crystal & space group & functional & result \\
\hline
K3TeCl & P21/m & r2SCAN+rVV10 & field gradient Vzz (Te) -7.63 ×10²¹ V/m²; field gradient's asymmetry (Te) 0.67; field gradient Vzz (Cl) 1.61 ×10²¹ V/m²; field gradient's asymmetry (Cl) 0.82; quadrupole coupling size (Cl) 3.18 MHz; highest NQR line (Cl) 1.76 MHz \\
Ti4In3 & P63/m & r²SCAN & energy of formation -0.16 eV per atom \\
ScHfCuZn & F-43m & r²SCAN & calculated band gap 0.00 eV \\
Cs2AgNbSe4 & Fddd & r2SCAN+rVV10 & hole mass (along a) 0.78 m_e; hole mass (along b) 2.7 m_e; hole mass (along c) 17 m_e \\